We ran transition-state theory on r²SCAN+rVV10 on MoO2Cl2 adsorbed on a full inhibitor layer of aniline (bound by aniline + OH* → C6H6N* + H2O; 4.9 per nm²) on hydroxyl-covered wurtzite ZnO(0001) (bridging OH coverage 5.6 nm⁻²) (1.44 nm² cell, gas at 10 Pa) (remark: not checked against measurements; the polar slab has an unscreened field; with estimated vibrations) and found that its log10(θ) at adsorption-desorption equilibrium for the intact molecule, 400 °C, reactions ignored is -10.5. When MoO2Cl2 adsorbed on a full inhibitor layer of aniline (bound by aniline → C6H6N* + ½ H2; 3.5 per nm²), less one molecule per cell, on W(110) with a (2×1) overlayer of 0.5 ML O in threefold hollow sites (1.70 nm² cell, gas at 10 Pa) is calculated with transition-state theory on rev-vdW-DF2//r²SCAN+rVV10 (remark: not checked against measurements; with estimated vibrations), the log10(θ) at adsorption-desorption equilibrium for the intact molecule, 400 °C, reactions ignored is 0.0. When tricarbonyl(cycloheptatriene)molybdenum adsorbed on a full inhibitor layer of acetylacetone (enol) (bound by Hacac → C5H7O2* + ½ H2; 3.4 per nm²) on bare TiN(100) (1.78 nm² cell, gas at 10 Pa) is calculated with transition-state theory on rev-vdW-DF2//r²SCAN+rVV10 (remark: not checked against measurements; its electronic state is in doubt; with estimated vibrations), the log10(θ) at adsorption-desorption equilibrium for the intact molecule, 250 °C, reactions ignored is -9.9. When tetrakis(dimethylamido)hafnium adsorbed on a full inhibitor layer of FC6H4NH2 (bound by FC6H4NH2 + OH* → C6H5NF* + H2O; 3.3 per nm²), less one molecule per cell, on a-HfO2 (6.7 OH/nm²) (1.19 nm² cell, gas at 10 Pa) is calculated with transition-state theory on HSE06-D3(BJ)//r²SCAN+rVV10 (remark: not checked against measurements; one patch of a glass that a learned potential made; with estimated vibrations), the log10(θ) at adsorption-desorption equilibrium for the intact molecule, 250 °C, reactions ignored is -3.5. We ran transition-state theory on r²SCAN+rVV10 on H2 adsorbed on a full inhibitor layer of pivalic acid (bound by tBuCOOH → C5H9O* + O* + ½ H2; 2.6 per nm²) on bare molybdenum(110) (1.54 nm² cell, gas at 10 Pa) (remark: this method missed its lab check on layers' densities and losses) and found that its log10(θ) at adsorption-desorption equilibrium for the intact molecule, 250 °C, reactions ignored is -8.1. We ran transition-state theory on r²SCAN+rVV10 on tetrakis(dimethylamido)zirconium adsorbed on model Ru native oxide: disordered RuO2 overlayer on Ru(0001), 3.8 OH per nm² (1.57 nm² cell, gas at 10 Pa) (remark: not checked against measurements; includes a change of the surface's moments; includes a rearrangement of the surface; one patch of a glass that a learned potential made) and found that its log10(θ) at adsorption-desorption equilibrium for the intact molecule, 250 °C, reactions ignored is 0.0. When (1-ethyl-1,4-cyclohexadiene)(ethylbenzene)ruthenium adsorbed on non-crystalline SiO2 with an areal fluorine density of 4.1 atoms nm⁻² (1.45 nm² cell, gas at 10 Pa) is calculated with transition-state theory on rev-vdW-DF2//r²SCAN+rVV10 (remark: not checked against measurements; crowded by its periodic images; one patch of a glass that a learned potential made; the slab has a lower form), the log10(θ) at adsorption-desorption equilibrium for the intact molecule, 250 °C, reactions ignored is -8.1. We ran transition-state theory on rev-vdW-DF2//r²SCAN+rVV10 on MoCl5 adsorbed on a full inhibitor layer of aniline (bound by aniline → C6H6N* + ½ H2; 3.9 per nm²) on bare copper(100) (1.01 nm² cell, gas at 10 Pa) (remark: not checked against measurements; it binds more strongly between the inhibitors; rates may be too high at low temperature; the adsorbed precursor is ionized, so this holds only at about one per cell; with estimated vibrations) and found that its log10(θ) at adsorption-desorption equilibrium for the intact molecule, 400 °C, reactions ignored is -6.3. We ran transition-state theory on ωB97M-V//r²SCAN+rVV10 on MoO2Cl2 adsorbed on a full inhibitor layer of ethanol (bound by EtOH + OH* → C2H5O* + H2O; 3.4 per nm²), less one molecule per cell, on amorphous MoO3 slab with a surface OH density of 4.1 per nm², modeling the native oxide on molybdenum (1.46 nm² cell, gas at 10 Pa) (remark: not checked against measurements; one patch of a glass that a learned potential made; with estimated vibrations) and found that its log10(θ) at adsorption-desorption equilibrium for the intact molecule, 400 °C, reactions ignored is -8.8. When MoCl5 adsorbed on a full inhibitor layer of ethanol (bound by EtOH + OH* → C2H5O* + H2O; 3.4 per nm²), less one molecule per cell, on a-WO3 with 4.1 OH/nm² (W native oxide model) (1.46 nm² cell, gas at 10 Pa) is calculated with transition-state theory on optB88-vdW//r²SCAN+rVV10 (remark: not checked against measurements; one patch of a glass that a learned potential made; with estimated vibrations), the log10(θ) at adsorption-desorption equilibrium for the intact molecule, 400 °C, reactions ignored is -5.8. When HfCl4 adsorbed on a full inhibitor layer of CF3C2H4SH (bound by CF3C2H4SH → C3H4SF3* + ½ H2; 5.7 per nm²), less one molecule per cell, on bare Ru(0001) (1.57 nm² cell, gas at 10 Pa) is calculated with transition-state theory on rev-vdW-DF2//r²SCAN+rVV10 (remark: not checked against measurements; the reference layer relaxed to a lower form; with estimated vibrations), the log10(θ) at adsorption-desorption equilibrium for the intact molecule, 250 °C, reactions ignored is -10.9. When (cyclopentadienyl)tris(dimethylamido)hafnium adsorbed on (2×1)-reconstructed Si(100) with each dimer capped by one OH and one H (OH groups all on the same side of the row) (1.18 nm² cell, gas at 10 Pa) is calculated with transition-state theory on r²SCAN+rVV10 (remark: not checked against measurements), the log10(θ) at adsorption-desorption equilibrium for the intact molecule, 250 °C, reactions ignored is -7.9. When tetrakis(dimethylamido)hafnium adsorbed on a full inhibitor layer of aniline (bound by aniline → C6H6N* + H*; 2.7 per nm²) on bare NiSi(010) slab cut from the Pnma cell with b as its shortest edge (1.13 nm² cell, gas at 10 Pa) is calculated with transition-state theory on r²SCAN+rVV10 (remark: not checked against measurements; the slab has a lower form; with estimated vibrations), the log10(θ) at adsorption-desorption equilibrium for the intact molecule, 250 °C, reactions ignored is -5.9. We ran transition-state theory on rev-vdW-DF2//r²SCAN+rVV10 on MoCl5 adsorbed on a full inhibitor layer of pyridine (bound by pyridine → C5H4N* + ½ H2; 5.2 per nm²), less one molecule per cell, on bare cubic TaN(100), distorted (1.54 nm² cell, gas at 10 Pa) (remark: not checked against measurements; each molecule is taken to wait as the bound ion; its electronic state is in doubt; the adsorbed precursor is ionized, so this holds only at about one per cell; the ideal slab's distortion is peculiar to this cell; with estimated vibrations) and found that its log10(θ) at adsorption-desorption equilibrium for the intact molecule, 400 °C, reactions ignored is -0.1. When trimethylindium adsorbed on a full inhibitor layer of (dimethylamino)trimethylsilane (bound by SiMe3(NMe2) + H* → SiC3H9* + C2H7N; 2.7 per nm²) on a-Al2O3 (7.2 OH/nm²) (1.11 nm² cell, gas at 10 Pa) is calculated with transition-state theory on r²SCAN+rVV10 (remark: not checked against measurements; one patch of a glass that a learned potential made; the slab has a lower form; with estimated vibrations), the log10(θ) at adsorption-desorption equilibrium for the intact molecule, 250 °C, reactions ignored is -6.4. When tetrakis(dimethylamido)hafnium adsorbed on a full inhibitor layer of aniline (bound by aniline → aniline*; 1.3 per nm²) on bare Ir(111) (1.59 nm² cell, gas at 10 Pa) is calculated with transition-state theory on rev-vdW-DF2//r²SCAN+rVV10 (remark: not checked against measurements; with estimated vibrations), the log10(θ) at adsorption-desorption equilibrium for the intact molecule, 250 °C, reactions ignored is -5.7. We ran transition-state theory on r²SCAN+rVV10 on dimethylbis(methylcyclopentadienyl)hafnium adsorbed on bare Co(0001) (1.47 nm² cell, gas at 10 Pa) and found that its log10(θ) at adsorption-desorption equilibrium for the intact molecule, 250 °C, reactions ignored is -0.7. When bis(ethylcyclopentadienyl)ruthenium adsorbed on a full inhibitor layer of pinacolborane (bound by HBpin + H* → BC6H12O2* + H2; 1.7 per nm²) on amorphous Si3N4 with 4.3 NH2 and 4.3 NH per nm² (1.16 nm² cell, gas at 10 Pa) is calculated with transition-state theory on optB88-vdW//r²SCAN+rVV10 (remark: not checked against measurements; one patch of a glass that a learned potential made; the slab has a lower form; with estimated vibrations), the log10(θ) at adsorption-desorption equilibrium for the intact molecule, 250 °C, reactions ignored is -5.7. We ran transition-state theory on rev-vdW-DF2//r²SCAN+rVV10 on tricarbonyl(trimethylenemethane)ruthenium adsorbed on a full inhibitor layer of aniline (bound by aniline → C6H6N* + H*; 3.6 per nm²) on clean CoSi2(111) terminated by a Si-Co-Si trilayer (1.10 nm² cell, gas at 10 Pa) (remark: not checked against measurements; with estimated vibrations) and found that its log10(θ) at adsorption-desorption equilibrium for the intact molecule, 250 °C, reactions ignored is -9.5. We ran transition-state theory on r²SCAN+rVV10 on MoO2Cl2 adsorbed on a full inhibitor layer of (dimethylamino)trimethylsilane (bound by SiMe3(NMe2) → SiC4H12N* + CH3*; 1.1 per nm²) on clean tungsten-terminated WC(0001) (0.88 nm² cell, gas at 10 Pa) (remark: not checked against measurements; with estimated vibrations) and found that its log10(θ) at adsorption-desorption equilibrium for the intact molecule, 400 °C, reactions ignored is 0.0. When tricarbonyl(trimethylenemethane)ruthenium adsorbed on a full inhibitor layer of aniline (bound by aniline + OH* → C6H6N* + H2O; 3.3 per nm²), less one molecule per cell, on hexagonal-phase La2O3(0001) hydroxylated to 10.0 OH groups/nm² (1.20 nm² cell, gas at 10 Pa) is calculated with transition-state theory on optB88-vdW//r²SCAN+rVV10 (remark: not checked against measurements; the slab has a lower form; the surface has many forms, and lower ones may exist; with estimated vibrations), the log10(θ) at adsorption-desorption equilibrium for the intact molecule, 250 °C, reactions ignored is -5.2.